[r²SCAN] HgCd2Be2Te5 (#160), (11-20) slab, slab thickness = 6.4 Å (remark: doubtful: it includes the strain energy of another functional's geometry): γ_surf = 0.2 J m⁻²
[MACE-MPA-0 (machine-learned potential)] tetragonal BaO2 (#139), (001) slab, slab thickness = 10.3 Å: γ_surf = 0.4 J m⁻²
[PET-MAD-S 1.6 (machine-learned potential)] NbWO4 (#65), (010) slab, slab thickness = 3.5 Å: γ_surf = 1.6 J m⁻²
[GGA-PBEsol] In2NAs (R3m), (11-20) surface, 3.9 Å film: γ_surf = 0.4 J m⁻²
[GGA-PBEsol] low-temperature Ir2LaSi2, (100) slab, slab thickness = 6.2 Å (remark: doubtful: it includes the strain energy of another functional's geometry): γ_surf = 2.0 J m⁻²
[GGA-PBE] NiPt2Co (#47), (110) slab, slab thickness = 8.6 Å (remark: doubtful: it includes the strain energy of another functional's geometry): γ_surf = 1.6 J m⁻²
[DFT-LDA] ZrSi2 (#70), (001) slab, slab thickness = 11.2 Å (remark: doubtful: it includes the strain energy of another functional's geometry): γ_surf = 1.9 J m⁻²
[PET-OMat-S (machine-learned potential)] Zn2NiMn (#123), (110) slab, slab thickness = 7.4 Å: γ_surf = 1.5 J m⁻²
[r²SCAN] rutile-type SiO2, (110) slab, slab thickness = 5.9 Å: γ_surf = 1.1 J m⁻² [experiment: SiO2 (amorphous): mean surface energy = 0.26 J/m² (siloxane (Si-O-Si) surface)]
[GGA-PBE] Al5NiCo (#8), (010) slab, slab thickness = 4.2 Å (remark: doubtful: it includes the strain energy of another functional's geometry): γ_surf = 1.4 J m⁻²
[GGA-PBEsol] Al3YN4 (#156), (11-20) slab, slab thickness = 4.9 Å (remark: doubtful: it includes the strain energy of another functional's geometry): γ_surf = 1.7 J m⁻²
[GGA-PBEsol] ZnO (P42/mnm), (100) surface, 5.5 Å film: γ_surf = 0.6 J m⁻²
[DFT-LDA] fluorite-type CoSi2 (#225), (111) slab, slab thickness = 9.2 Å: γ_surf = 1.9 J m⁻²
[GGA-PBEsol] Rb2SbBr6 (#225), (111) slab, slab thickness = 18.4 Å: γ_surf = 0.1 J m⁻²
[GGA-PBEsol] Sn2Al2FeMn (#115), (001) slab, slab thickness = 12.0 Å: γ_surf = 1.0 J m⁻²
[DFT-LDA] ZrRuN2 (R-3m), (11-20) surface, 9.9 Å film (remark: doubtful: it includes the strain energy of another functional's geometry): γ_surf = 3.3 J m⁻²
[EAM (force field)] CuAl (#123), (110) slab, slab thickness = 7.9 Å: γ_surf = 1.3 J m⁻²
[DFT-LDA] IrPtGeSi (Pmc21), (110) surface, 9.3 Å film (remark: doubtful: it includes the strain energy of another functional's geometry): γ_surf = 1.9 J m⁻²
[r²SCAN] Cs2BrI (#123), (110) slab, slab thickness = 9.3 Å: γ_surf = 0.1 J m⁻²
[GGA-PBEsol] orthorhombic RuB2, (100) slab, slab thickness = 4.3 Å: γ_surf = 3.1 J m⁻²
[r²SCAN] AlCoW (#151), (0001) slab, slab thickness = 8.5 Å (remark: doubtful: it includes the strain energy of another functional's geometry): γ_surf = 1.9 J m⁻²
[GGA-PBE] MgZn (C2/m), (001) surface, 18.4 Å film: γ_surf = 0.7 J m⁻²
[PET-MAD-S 1.6 (machine-learned potential)] IrAgTe4 (P21/c), (010) surface, 9.9 Å film: γ_surf = 0.3 J m⁻²
[PET-OMat-S (machine-learned potential)] SnSi3C4 (#156), (11-20) slab, slab thickness = 6.4 Å: γ_surf = 1.9 J m⁻²
[GGA-PBEsol] Ti2SiGe (#31), (100) slab, slab thickness = 5.5 Å: γ_surf = 1.9 J m⁻²
[GGA-PBEsol] In3P2As (#44), (010) slab, slab thickness = 6.3 Å: γ_surf = 0.7 J m⁻²
[GGA-PBE] Ni2Ti2GeSi (#31), (100) slab, slab thickness = 5.6 Å: γ_surf = 2.3 J m⁻²
[rigid-ion Morse (force field)] Zn2Mg5O7 (#12), (001) slab, slab thickness = 13.2 Å: γ_surf = 1.6 J m⁻²
[PET-OMAD-S (machine-learned potential)] RhIr3 (#12), (010) slab, slab thickness = 8.1 Å: γ_surf = 3.1 J m⁻²
[PBE+D3] zircon-type LuPO4 (I41/amd), (110) surface, 9.6 Å film (remark: doubtful: it includes the strain energy of another functional's geometry): γ_surf = 1.3 J m⁻²
[GGA-PBEsol] NiFeB2 (#38), (010) slab, slab thickness = 5.7 Å: γ_surf = 3.3 J m⁻²
[GGA-PBE] NiFe5 (#65), (100) slab, slab thickness = 4.0 Å: γ_surf = 2.2 J m⁻²